Cu_Si in Co2Si (Pnma) (substitution level 1/8) was studied in DFT-PBEsol, where its density of states N(E) averaged over approximately E_F ± 0.4 eV equals 1.102 states/eV per atom, its near-E_F spin polarization equals -15.54 %, its total spin magnetic moment of the cell equals 6.767 μ_B and its maximum spin magnetic moment on a single atom equals 0.680 μ_B.
Within v2-sregTM, a neutral N interstitial in IrCo2Al4 (R-3m) (28-atom cell) is found to have a density of states N(E) averaged over approximately E_F ± 0.4 eV of 0.582 states/eV per atom.